Crystal & Space group & System & Functional & Remark & Result \\
\hline
the intermediate in the aqueous cleavage of the Sc-N bond of ScF2(H2O)-NHSc(OH)2(H2O) (a cluster model of ScN) by HF & - & 3 further explicit waters, etchant at 1 mol/L, a path on which the metal first binds the new group; at this point: with the bond whole and a new group other than water on the metal & ωB97M-V/SMD//B3LYP-D4 & - & WBI of the Sc–N bond to the leaving group 0.46; intrinsic atomic orbital (IAO) charge on the Sc center 1.41 e; q$_{IAO}$(leaving N) -1.00 e \\
4H-SiC & P63mc & C on Si's site next to F on C's site, 4H polytype, charge 0, spin 1/2, on the hexagonal site of Si and the quasi-cubic site of C, about Cs symmetry, nucleus: Si with 4 C at 1.87 to 2.00 Å, 3.22 Å from the atom with the most spin & r2SCAN on HSE06 geometries & the isotropic part lacks core polarization & isotropic hyperfine interaction with the ²⁹Si nucleus -81.1 MHz; ²⁹Si dipolar hyperfine coupling T (A∥ = a$_{iso}$ + 2T) -7.40 MHz \\
amorphous In-Ga oxide (In:Ga = 2:1) & - & O atom (neighbours Ga at 1.98 Å (which has 6 O), In at 2.10 Å (6 O), In at 2.14 Å (6 O)), defect-free, quenched sample 2, 1 eV broadening, energy scale calibrated to ZnO's measured peak & r2SCAN with a full core hole & not checked against measurements; a learned potential made the glass & O K-edge absorption intensity at the top of peak 1 of 4 (as a cross section) 0.84 Mb; O K-edge absorption cross section at the 2nd of 4 peaks 1.02 Mb; σ$_{abs}$ at the 3rd of 4 O K-edge peaks 0.62 Mb; peak absorption cross section σ$_{peak}$ at the oxygen K edge (4th peak out of 4) 0.40 Mb \\
amorphous indium zinc oxide with an atomic In:Zn ratio of 1:3 & - & Zn atom (with a share of the trapped electrons; neighbours O at 1.94, 2.08 and 2.11 Å; nearest metal Zn at 2.45 Å; 2.38 Å from the defect) at interstitial H (charge -1; as a hydroxyl; nearest metals Zn at 2.4 Å, Zn at 2.4 Å, Zn at 2.7 Å, Zn at 2.8 Å and Zn at 2.9 Å) & DFT-r2SCAN & a learned potential made the glass; it may ionize in a larger cell; metals trap two of the electrons, and in HSE06 such forms are almost never as stable as charge +1; includes a lasting rearrangement of the glass & excess s-electron population in the atomic sphere over that of the same atom in the absence of the defect 0.06 \\
Si & Fd-3m & interstitial Ti at the 90° Shockley partial, Burgers vector 1/6⟨112⟩, line along ⟨110⟩, glide plane (111), core structure: glide set, with the single-period reconstruction, one defect per 15.4 Å of line & HSE06 on r2SCAN geometries & the same calculation in r2SCAN missed its lab check; the clean core has a lower form, which was corrected for & segregation energy to the dislocation with E$_F$ at VBM + 0.1 eV, sign chosen so that positive means attraction 0.46 eV; segregation energy to the dislocation with E$_F$ at VBM + 0.98 eV, sign chosen so that positive means attraction 0.54 eV \\
amorphous-phase InGaZnO$_4$ & - & Zn atom (bonded to 4 O; 3.98 Å from the defect) at an O vacancy with one H 2.3 Å away (charge +1; as H on metal; the missing O was bonded to 1 In, 1 Ga and 2 Zn; the metals nearest to the vacant site are Ga at 2.0 Å, Zn at 2.2 Å, Zn at 2.4 Å, In at 3.0 Å and Ga at 3.1 Å) & DFT-r2SCAN & not checked against measurements; a learned potential made the glass; without the cell's charged background, about 0.2 eV higher per unit of positive charge; with the core hole its sign may differ & initial-state Zn 1s core-level binding energy shift relative to the Zn average in the defect-free film -0.13 eV; defect-induced initial-state shift in the Zn 1s binding energy of the same atom -0.43 eV \\
monoclinic HfO2(001) on amorphous SiO2 & - & O atom (bonded to 4 Hf at 2.11 to 2.36 Å; 2.3 Å from the defect's centre; 5.2 Å into the monoclinic HfO2 from the interface) at an O vacancy (charge +1; spin moment 1 μB; 5.9 Å into the monoclinic HfO2 from the interface) in a stack & HSE06 ΔSCF & atoms' shifts narrowly missed their lab check; one small model of the interface; the mean of any spin-split line & ΔE$_B$(O 1s) relative to the average inside defect-free monoclinic HfO$_2$ 0.81 eV \\
the reaction RuF5* → RuF4* + F* on Al/Ru-terminated RuAl(110) & - & - & r2SCAN+rVV10//rev-vdW-DF2 & the same calculation in rev-vdW-DF2 missed its lab check; the energy of spin polarization is rev-vdW-DF2's; it probably has a faster way to split; the slab's lower magnetic state isn't used; further bonds break past the saddle & E$_a$ from the adsorbed reactant 0.13 eV; transition-state energy relative to the gas-phase reactant -5.42 eV \\
the aqueous cleavage of the Si-N bond of Si(NH2)3-NH2 (a cluster model of silicon nitride) by H3PO4 & - & 4 further explicit waters, etchant at 1 mol/L, associative path & LC-ωPBE-D3(BJ)/SMD//B3LYP-D4 & this method missed its lab check & Gibbs energy of the Si–O bond-forming transition state TS4 referenced to infinitely separated reactants at 25 °C -41.4 kJ mol⁻¹; ΔG(INT4) vs. separated reactants (adduct, 25 °C) -111.7 kJ mol⁻¹; TS5 Gibbs free energy w.r.t. reactants at infinite separation (H transfer, 25 °C) -86.3 kJ mol⁻¹; ΔG of the fifth intermediate (adduct) vs. separated reactants at 25 °C -142.9 kJ mol⁻¹; relative free energy of TS6 (Si-N scission, 25 °C, isolated reactants = 0) -86.1 kJ mol⁻¹; ΔG(separated reactants → product complex) at 25 °C -145.2 kJ mol⁻¹ \\
substitutional Al on the Se site in freestanding InSe monolayer & - & - & DFT-HSE06 & such sites, shapes and spins missed their lab check & spin magnetic moment per supercell, charge state +2 1 μ_B; separation between the Al atom and its closest neighbour, Se, for q = +2 2.45 angstrom; Al Bader charge, charge state +2 0.92 e; spin magnetic moment per supercell, charge state +1 2 μ_B; separation between the Al atom and its closest neighbour, Se, for q = +1 2.47 angstrom; Al Bader charge, charge state +1 1.07 e \\
Ir(CH$_2$CHCH$_2$)$_3$* dissociation to Ir(CH$_2$CHCH$_2$)$_2$(CH$_2$CHCH)* + H* on CH$_2$CHCH$_2$/Ir(111) with 1.9 CH$_2$CHCH$_2$ species/nm² & - & 1.61 nm² cell & rev-vdW-DF2 & this method missed its lab check on clean surfaces' barriers & E$_a$ from the adsorbed reactant 0.73 eV \\
Ti replacing Al at the Σ11(113)[1$\bar{1}$0] symmetric tilt GB of L1_2-Al$_3$Sc & - & one solute atom per 1.11 nm² & DFT-r2SCAN & not checked against measurements & minimum segregation energy over all sites, relative to a substitutional site in bulk Al$_3$Sc (negative if bound) -0.29 eV \\